Calculated properties

Calculations on interstitial F in amorphous In-Ga-Zn oxide (In:Ga:Zn = 1:3:2) (mean over sites) with DD-PBE0 (remark: a learned potential made the glass; not checked against measurements; a lower hop is often missed; one hop doesn't show how mobile it is) yield a minimum migration barrier for a single F hop in the -1 charge state of 1.16 eV.